DFT results

We ran r2SCAN+rVV10 on a neutral Reᵢ center in Re₂SeTe₃ in P-1 (vs. pure elements, 36 atoms/cell) and found that its formation enthalpy is 4.48 eV. We ran r2SCAN meta-GGA on Mo₁₂PtAg₂Al in P2/m and found that its N(E) within ~0.4 eV of E_F is 0.733 states/eV per atom. We ran r2SCAN meta-GGA on CaRhAsF in P4/nmm and found that its ΔE_f is -2.14 eV/atom. We ran v2-sregTM on Zr4Pd3PtGe4 in Pm and found that its N(E) within ~0.4 eV of E_F is 0.302 states/eV per atom. When a neutral Nᵢ center in CaCo₂SiGe in I4mm (vs. pure elements, 25 atoms/cell) is calculated with r2SCAN+SOC, the formation enthalpy is -0.07 eV. When a 2D sheet of HfNbSnS₆ in P312 (2L) is calculated with r2SCAN+D3(BJ), the cleavage energy is 0.34 J/m^2. When BaCaAu2 in P4/mmm is calculated with r2SCAN meta-GGA, the calculated energy gap is 0.00 eV. We ran r2SCAN meta-GGA on a neutral Ga_P center (site 2 of 3) in In₅GaP₃As₃ in Pm (vs. pure elements, 24 atoms/cell) (remark: doubtful) and found that its formation enthalpy is 2.11 eV. We ran r2SCAN+D3(BJ)+SOC on a neutral V_Hf center in Ca₃YHf₂As₆ in C2/m (vs. pure elements, 36 atoms/cell) (remark: doubtful: it includes the strain energy of another functional's geometry) and found that its formation enthalpy is 7.01 eV. When the (11-20) facet of SrNiCuSi in P-6m2 (6.1 Å slab) is calculated with DFT (PBEsol), the specific surface energy is 1.30 J/m^2. We ran HSE06 hybrid DFT on a neutral Li vacancy in LiGaO2 in I-42d (32-atom cell) and found that its calculated width of the largest electronic gap close to E_F is 3.825 eV, its calculated occupied-unoccupied gap is 0.000 eV, its total spin moment m_s of the cell is 1 Bohr magnetons and its maximum atom-resolved spin moment is 0.243 Bohr magnetons. Experimentally, undoped LiGaO2 (orthorhombic, Pna21) has a band gap of 5.6 eV. We ran r2SCAN+D3(BJ) on a 2D sheet of Hf₄ZrS₈Te₂ in C2/m (1 monolayer) and found that its VBM depth below vacuum is 5.30 eV.